- dimerized (100) surface of Si0.5Ge0.5 with (2×1) periodicity and one chlorine atom adsorbed on each dimer atom, O atom (bonded to Ru; one of 2 alike) of intact adsorbed RuO4, 0.82 nm⁻² coverage: HSE06 ΔSCF on r2SCAN+rVV10 geometries (remark: not checked against measurements; one random arrangement of the alloy; at best metastable, as a reacted form is lower; a bond of the surface opens; less sure, as electrons probably drifted into a level that the hole pulls down) core-level O 1s binding-energy shift (relative to O bonded to Ru in gaseous RuO4) -3.23 eV
- two H trapped at one O vacancy in amorphous In–Ga–O with an In:Ga cation ratio of 1:1, site-averaged value: HISS + transition-state theory with r2SCAN prefactors (remark: a learned potential made the glass; not checked against measurements) log10 of the lowest-barrier hop's rate per second (charge 0, from two H on metals to one H on metal and a hydroxyl, at 100 °C) -5.1, log10 of the lowest-barrier hop's rate per second (charge 0, from two H on metals to one H on metal and a hydroxyl, at 250 °C) 0.1
- α-cristobalite SiO2(101) with 4.9 NH2 per nm², etch step (*O)SiF3 + HF(g) + NH3(g) → *OH + NH3(g) + SiF4(g) (HF breaking the last Si-O back bond, with NH3 as the proton's relay; once the site has reacted with 2 HF), cell area 1.63 nm²: r2SCAN+rVV10 (remark: the surface is metastable, as it has a lower form) theoretical gap of the thin slab with its surface states (before the step) 5.47 eV, theoretical gap of the thin slab with its surface states (after the step, with any gaseous product gone) 5.24 eV
- gas-phase abstraction pathway from Al(CH3)2Cl + CF3 to Al(CH2)(CH3)Cl + CHF3: ωB97X-D3(BJ) activation entropy at 298 K and 1 bar (from separated reactants, doublet path) -163.6 J/(mol K), zero-point contribution to the activation enthalpy (from separated reactants, doublet path) -9.1 kJ/mol
- reactant complex of the protolysis reaction Sn(N(CH3)2)4 + CH3OH → Sn(N(CH3)2)3(CH3O) + HN(CH3)2 in the gas phase, singlet state: ωB97M-V//ωB97X-D3(BJ) (remark: not checked against measurements) enthalpy at 298 K relative to the separated reactants -30.9 kJ/mol
- a-InGaZnO4 (cooling rate 270 K/ps), O atom (neighbours Ga at 1.92 Å (which has 5 O), Zn at 1.98 Å (5 O), In at 2.08 Å (6 O)), quenched, defect-free, sample ID 8, 1 eV broadening applied, energy calibrant: measured ZnO peak: LAK with a full core hole on r2SCAN geometries (remark: not checked against measurements; a learned potential made the glass) peak cross-section of the O K-edge absorption (1st of 4 peaks) 0.82 Mb, peak cross-section of the O K-edge absorption (2nd of 4 peaks) 0.83 Mb, peak cross-section of the O K-edge absorption (3rd of 4 peaks) 0.77 Mb, peak cross-section of the O K-edge absorption (4th of 4 peaks) 0.60 Mb
- Ir(hfac)(CO)2 adsorbed on Ir(111) precovered with 4.3 C2H5 per nm², 1.61 nm² cell, hfac: hexafluoroacetylacetonate: rev-vdW-DF2 C-F bond length within the adsorbate 1.35 Å
- hydroxylated α-Al2O3(0001), with 15.3 bridging OH per nm², band of the bend of OH bonded to two Al (mixed with the bend of OH bonded to two Al and Ti; the 3rd highest in wavenumber of 3 such; 2 modes per cell) at the reacting site after the step O-SiMe3* + TiCl4 → O-TiCl3* + SiMe3Cl (earlier: SiMe3(NMe2) binds at O-H and loses NMe2 as HNMe2), 1.4 nm² cell: DFT-PBEsol (remark: not checked against measurements; the product may have lower forms; less sure, as it couples to atoms that were held; rough, from few k-points) infrared intensity (per cell, summed over both in-plane directions) 380 km/mol
- gas-phase dissociative ionization e⁻ + SbH(iPr)2 → Sb(iPr)2 + H⁺ + 2 e⁻: r2SCAN-D4//ωB97X-D3(BJ) (remark: not checked against measurements) thermochemical threshold energy at 0 K 16.36 eV
- reaction Rh(Me-amd)(CO)* → Rh(Me-amd)* + CO* on Si-terminated MnP-type RhSi(011) (axes b < a < c) precovered with 15.2 Si per nm², 1.58 nm² cell, Me-amd: N,N'-dimethylacetamidinate: harmonic transition-state theory on optB88-vdW//rev-vdW-DF2 (remark: the same calculation in rev-vdW-DF2 missed its lab check on clean surfaces' barriers; the surface itself rearranges; an adsorbed state may be short-lived; the barrier may be far too high, as the path may not begin at the reactant's lowest pose) log10 of the forward rate constant in s⁻¹ (200 °C) 4.2, log10 of the forward rate constant in s⁻¹ (300 °C) 5.8, log10 of the forward rate constant in s⁻¹ (400 °C) 6.9
- aluminium nitride, (Si_Al + Zr_Al) complex, charge +1, spin 1/2, about C1 symmetry, nucleus: Zr with 5 N at 2.03 to 2.73 Å, part of the defect and with the most spin: r2SCAN on HSE06 geometries (remark: hardly checked against measurements for such a metal; much of the isotropic part may be the PAW potential's error; the isotropic part is numerically unsure by about 3 MHz; the orbital term is left out, and may be large; the isotropic part lacks core polarization; in a test radical the isotropic part was over 25% off the all-electron value) isotropic ⁹¹Zr hyperfine coupling a 63.1 MHz
- m-zirconium(IV) oxide, (Hf_Zr + Mg_Zr) complex, charge -1, spin 1/2, about C1 symmetry, nucleus: Zr with 7 O at 2.05 to 2.26 Å, 4.73 Å from the atom with the most spin: DFT-HSE06 (remark: this charge is never the stable one; the isotropic part is numerically unsure by about 3 MHz; the isotropic part lacks core polarization) isotropic ⁹¹Zr hyperfine coupling a -1.19 MHz
- the reactant complex of the gas-phase oxidative addition Ir(hfac)(CO)2 + N2H4 → Ir(hfac)(NH2)2(CO)2, singlet; hfac: hexafluoroacetylacetonate: r2SCAN-D4//ωB97X-D3(BJ) (remark: not checked against measurements) enthalpy at 298 K relative to the separated reactants -34.7 kJ/mol
- N2TaTi (I41/amd, No. 141), Ti-site vanadium, alloy with an ordered atomic arrangement: RPBE on r2SCAN geometries (remark: not checked against measurements) solution energy (against bulk V and bulk Ti) 1.50 eV
- reaction HfF* + H* → Hf* + HF* on Si-terminated HfSi(210) (axes b < c < a): rev-vdW-DF2 (remark: this method missed its lab check; a lower minimum lies just before the saddle) activation barrier from the separately adsorbed reactants 2.59 eV
- ordered Mg0.25Zn0.75Se (P-43m, No. 215), point defect O_Se, alloy with an ordered atomic arrangement: DFT-r2SCAN Bader charge of the O atom (defect charge 0) -1.39 e
- non-crystalline HfO2 layer over a non-crystalline SiO2 underlayer, O vacancy with added H (charge +3; 0.9 Å into the amorphous HfO2 from the interface; nearest its centre are H at 0.0 Å, O at 1.0 Å and Hf at 2.8 Å) in a stack: PBEsol on HSE06 geometries (remark: atoms' shifts narrowly missed their lab check; one small model of the interface; includes a wider rearrangement of the stack; atoms move off their sites; the passivant doesn't stay bonded at the defect) initial-state O 1s binding-energy shift caused by the defect (one atom 3.1 Å from the defect's centre, the lower in value of 2 sorts there) 0.27 eV, initial-state O 1s binding-energy shift caused by the defect (one atom 3.1 Å from the defect's centre, the higher in value of 2 sorts there) 1.10 eV, initial-state Hf 4f binding-energy shift caused by the defect (one atom 3.1 Å from the defect's centre) 0.45 eV, initial-state O 1s binding-energy shift caused by the defect (one atom 3.2 Å from the defect's centre) 0.62 eV, initial-state O 1s binding-energy shift caused by the defect (one atom 3.3 Å from the defect's centre) 0.51 eV, initial-state O 1s binding-energy shift caused by the defect (one atom 3.5 Å from the defect's centre) 0.50 eV
- single-layer NbOI2 sheet with the NbOI2-type lattice, strain of -2% along the halogen-bridged axis, metal-oxygen chain lattice constant held, relaxed from polar initial positions: r2SCAN+rVV10 (remark: not checked against measurements) valence band maximum relative to the vacuum above (at X) -5.566 eV, conduction band minimum relative to the vacuum above (at Y) -4.396 eV
- unfunctionalized TiN(100), ordered monolayer of the alcohol C8H18O (R-OH → RO* + ½ H2, R = octyl), 4.48 molecules/nm², 2 per cell: rev-vdW-DF2 (remark: not checked against measurements) reaction energy per molecule (from the uncoated surface and the gas, negative if favourable) -1.87 eV, reaction energy per area (from the uncoated surface and the gas, negative if favourable) -8.4 eV/nm², work function of the uncoated surface 3.19 eV
- bare Cu(111), O atom (bonded to O, and to 2 Cu of the surface) of intact adsorbed HO2, coverage 1.14 per nm²: PBEsol ΔSCF on r2SCAN+rVV10 geometries (remark: at best metastable, as a reacted form is lower) core-level O 1s binding energy (from the Fermi level, calibrated to one measured line) 530.87 eV
- h-boron nitride, point defect C_N, spin state with total moment 1 μB for defect charge 0 and 0 μB for defect charge -1: DFT-r2SCAN (remark: such values missed their lab check) emission width at 0 K (electron capture at charge 0) 0.55 eV, emission width at 0 K (hole capture at charge -1) 0.54 eV
- clean NiSi(010) (Pnma setting, b the shortest axis), surface Ni atom (bonded to H and 4 Si, and to B of the adsorbate; 0.2 Å above the adsorbate-free surface's top heavy atom) beside intact adsorbed BH3, 0.89 nm⁻² coverage: r2SCAN ΔSCF on r2SCAN+rVV10 geometries (remark: its lab check passed, but had no case like this; the thin slab distorts; the surface is metastable, as it has a lower form; its calibration, in a metal, may not carry over) core-level Ni 2p3/2 binding energy (from the Fermi level, calibrated to one measured line) 853.09 eV
- an In vacancy with added 2 H near the interface of amorphous HfO2 on amorphous In2O3, 3.0 Å into the amorphous In2O3 from interface 1: HISS (remark: one site in one model; includes a wider rearrangement of the stack; not checked against measurements) passivation reaction energy (negative if exothermic) exchanging atoms with H2 molecules (Fermi level at mid-gap of amorphous In2O3) -4.79 eV
- aqueous conversion of [Mn(C2H3O2)2(H2O)3] (distorted octahedral, sextet, ligand bound by 3 carboxyl O) to [Mn(C2H3O2)2(H2O)2] (octahedral, sextet, ligand bound by 4 carboxyl O), balanced by liquid water; ligand, in any protonation state: acetate: ωB97M-V/SMD//B3LYP-D4 with no outer waters (remark: not checked against measurements) standard Gibbs energy change at 25 °C 0.4 kJ/mol
- hydroxylated m-HfO2(-111) with 2.3 terminal OH, 2.3 bridging OH and 2.3 H2O per nm², O atom (bonded to Ru; one of 2 alike) of intact adsorbed RuO4, 0.76 nm⁻² coverage: r2SCAN on r2SCAN+rVV10 geometries (remark: a bond of the surface opens) Bader charge of O (ground state) -0.56 e, range of the initial-state O 1s shifts over the like atoms (highest less lowest) 0.07 eV
- the reaction Al(N(CH3)2)Br* → AlBr* + N(CH3)2* on Al-terminated D023-ZrAl3(110): harmonic transition-state theory on RPBE//rev-vdW-DF2 log10 of the forward rate constant in s⁻¹ (200 °C) 5.4, log10 of the forward rate constant in s⁻¹ (300 °C) 6.8, log10 of the forward rate constant in s⁻¹ (400 °C) 7.8, log10 of the backward rate constant in s⁻¹ (300 °C, per site at unit coverages) 7.0
- initially bare cubic TaN(100), then modified (N replaced by 3 F: 2.6 per nm²), recoil ejection of F from the surface, 6.487 eV F recoil perpendicular to and away from the surface, outermost site, 1 F–Ta surface bond, cell area 0.77 nm², 0 K, one run: r2SCAN molecular dynamics (remark: the fragment may still share charge with the slab where its flight was stopped) greatest force pulling the F back 3.71 eV/Å, rise of the F at the greatest force 0.53 Å, angle of its flight from the normal (as the F comes clear) 5 degrees, kinetic energy of its lateral motion (as the F comes clear) 0.01 eV, kinetic energy of the slab (as the F comes clear) 0.08 eV, largest displacement in the slab (as the F comes clear) 0.27 Å
- indium monophosphide, point defect In_P, charge +2, spin 1, about C3v symmetry, nucleus: In with 3 P at 2.52 to 2.55 Å and 1 In at 2.85 Å, 2.85 Å from the atom with the most spin, mean of 3 alike: r2SCAN on HSE06 geometries (remark: the ground state is unsure) net spin on the atom (in its Voronoi cell) 0.171 electrons
- non-crystalline Al2O3 layer over a non-crystalline InGaZn4O7 underlayer, O atom (bonded to 3 Al at 1.82 to 1.88 Å and 1 Zn at 2.23 Å; 4.6 Å from the defect's centre; 0.2 Å into the amorphous Al2O3 from the interface) at an O vacancy (charge +2; 2.2 Å into the amorphous InGaZn4O7 from the interface) in a stack: DFT-HSE06 (remark: one small model of the interface) intrinsic-atomic-orbital (IAO) charge of O (ground state) -0.94 e
- amorphous mixed oxide of indium, gallium and zinc in the atomic proportions 2:1:2, In atom (bonded to 5 O; to 6 O without the defect; 2.72 Å from the defect) at an O vacancy (charge 0; the missing O was bonded to 2 In, 1 Ga and 1 Zn; nearest metals Zn at 1.5 Å, Ga at 1.6 Å, In at 2.7 Å, In at 2.7 Å and Zn at 3.2 Å): HSE06 on r2SCAN geometries (remark: such values missed their lab check, which had only other elements; a learned potential made the glass) quadrupole coupling C_Q of ¹¹⁵In -250 MHz
- fluorinated MgO(111), with 13.1 F per nm², reaction Mg* + 2 F* + HCl(g) → Mg vacancy + MgFCl(g) + HF(g) at a top Mg atom (originally bonded to 3 O and 3 F), 1.22 nm² supercell: RPBE//r2SCAN+rVV10 (remark: r2SCAN+rVV10 missed its lab check on which materials etch) overall reaction energy per atom removed 4.92 eV
- amorphous Ga-Zn oxide (Ga:Zn = 1:1), O atom (bonded to 1 Ga and 2 Zn; 3.45 Å from the defect) at an O vacancy (charge +2; the missing O was bonded to 2 Ga and 1 Zn; nearest metals Zn at 2.0 Å, Ga at 2.2 Å, Ga at 2.9 Å, Zn at 3.3 Å and Ga at 3.5 Å): HSE06 on r2SCAN geometries (remark: such values missed their lab check; a learned potential made the glass) quadrupole coupling C_Q of ¹⁷O 4.33 MHz